Zn2Ni2Ca3Sb4 (P-3m1, trigonal) by PBEsol+DMFT -> max. long-lived d moment (PM state) 0.303 μ_B, instantaneous d-shell moment (maximum over sites) 0.954 μ_B
MnHfO4(010) (P2/c, monoclinic), 10.3 Å film by PBEsol+DMFT (remark: not the ground state) -> max. long-lived d moment (PM state) 2.927 μ_B, instantaneous d-shell moment (maximum over sites) 3.122 μ_B
CoLaN3 (C2/m, monoclinic) by PBEsol+DMFT -> max. long-lived d moment (PM state) 0.113 μ_B, instantaneous d-shell moment (maximum over sites) 1.371 μ_B
Cu2Sb-type MnAlGe (P4/nmm), As substituting for Al, 1 in 8 by PBEsol+DMFT -> max. long-lived d moment (PM state) 2.207 μ_B, instantaneous d-shell moment (maximum over sites) 2.765 μ_B